Computed values

molybdenite (MoS2) (space group P63/mmc), Br substitutional on S (BrS) / r2SCAN+rVV10 with HSE06 band edges (remark: a charge may not be stable; this method missed its lab check) / transition level above valence band (0/-1) 1.38 eV / transition level below conduction band (0/-1) 0.09 eV